Calculated properties

Task: estimate the r2SCAN+rVV10 result for the reaction O-H* + O-AlMeCl* → (O)2AlCl* + CH4 (later ligand exchange; following O-H* + AlMe2Cl → O-AlMeCl* + CH4; the grafted Al is bonded to one O and one OH of the surface) on hydroxylated hexagonal La₂O₃(0001) (10.0 OH nm⁻²) (A = 1.20 nm² per surface cell).
Answer: change in activation barrier due to zero-point energy -0.11 eV and zero-point correction to ΔE_rxn, to the separated products -0.03 eV